Simulation summary

GGA-PBEsol gives 4H-copper (0001) (18.7 Å thick film) a N(E) within ~0.2 eV of E_F of 0.329 states/eV per atom.
optB86b-vdW predicts that an isolated sheet of NbSTe in R3m (4-layer) (remark: doubtful) has a work function φ of 5.10 eV.
LAK predicts that HgZn₃S₄ (010) in Cm (7.7 Å thick film) has an E_vac − E_VBM of 6.38 eV.
DFT-LDA predicts that the (111) surface of L12 Pt3Zn in Pm-3m (6.7 Å film) has a surface energy γ of 1.92 J m-2.
DFT-LDA gives an isolated sheet of boron nitride in P6̄m2 (3-layer) a CBM depth below vacuum of 1.78 eV. When BN (cubic, F-43m) is measured, the electron affinity is -0.3 eV.
GGA-PBEsol predicts that Hf₂VRh (110) in P4/mmm (4.5 Å thick film) has a work function φ of 3.90 eV.
GGA-PBEsol gives Ga2Al3PAs4 in I-4m2 a B_0 of 74 GPa.
PBE+D3(BJ) predicts that Li2AlGaI8 in I-42m has an average volume per atom of 33.8 Å^3/atom.